First-principles data

When C9H13N5O5 [#4] is calculated with r2SCAN+rVV10, the formation energy is -0.36 eV/atom.

We ran r2SCAN+rVV10 on Sn3Sb2Se6 [#147] and found that its formation energy is -0.30 eV/atom.

When CsK2CrF6 [P21/c] is calculated with r2SCAN+U, the formation energy is -3.09 eV/atom.

When Ba2Ag3Al [#69] is calculated with r²SCAN, the formation energy is -0.23 eV/atom.

We ran r²SCAN on Sc2NiGe3 [#8] and found that its formation energy is -0.64 eV/atom.

We ran r²SCAN on Ca3Co2Cu2P4 [#164] and found that its formation energy is -0.86 eV/atom.

We ran r²SCAN on Ba2Ag2CoO2Se2 [I4/mmm] and found that its formation energy is -1.49 eV/atom.

We ran r²SCAN on Li2NbVS4 [P-6m2] and found that its formation energy is -1.42 eV/atom.